{"compound": "(0001)-oriented AlN with three-quarters of a monolayer of fluorine atoms, referenced to the topmost aluminum layer", "system": "In atom (bonded to 2 C, and to F of the surface) of intact adsorbed InMe3, adsorbed at an areal density of 1.00/nm²", "method": "r²SCAN+rVV10", "remark": "the slab has an unscreened polarization field; partly dissociated, with a bond stretched by over 18%; at best metastable, as a reacted form is lower; a bond of the surface opens", "smallest bonded In–C distance [Å]": 2.11, "d_max(In–C) [Å]": 2.14, "indium–fluorine bond distance to the surface [Å]": 2.20, "z coordinate relative to the highest non-hydrogen atom of the slab without adsorbate [Å]": 1.6}